DFT results

formula & space group & system & method & mean separation of the defect's sulfur atom from 2 neighbouring oxygen atoms [angstrom] & total magnetic moment (spin contribution) [μ_B] \\
\hline
beta-Ga2O3 & C2/m & S–Zn complex (S_O–Zn_Ga), charge +3, at a 6-fold site of Ga and a 4-fold site of O, C1 but nearly Cs symmetry & r2SCAN & 1.579 & 0 \\